First-principles data

Crystal  Symmetry  Method  c44 [GPa]  Poisson's ratio from the Hill-averaged bulk and shear moduli  Longitudinal acoustic velocity (polycrystalline average) [km s⁻¹]  Isotropic aggregate V_S [km s⁻¹]  Debye temperature derived from elastic moduli [K]
Ta₅WMn₄  P4/mmm, no. 123  SevenNet-l3i5 (machine-learned potential)  32.77  0.433  4.623  1.587  217.2